DFT results

crystal	space group	theory	electron effective mass m<sub>n</sub>* (density of states) [mₑ]	electron effective density of states (Nc) at room temperature [cm⁻³]	separation between the lowest conduction band and the next one of the same spin [eV]	m<sub>h</sub> [mₑ]	hole DOS mass m<sub>dh</sub> [mₑ]	effective valence band density of states (300 K) [cm⁻³]
Li<sub>3</sub>Fe<sub>2</sub>(PO<sub>4</sub>)<sub>3</sub>	P2<sub>1</sub>/c, No. 14	r2SCAN+U	29	4e+21	0.00	5.6	4.5	2.4e+20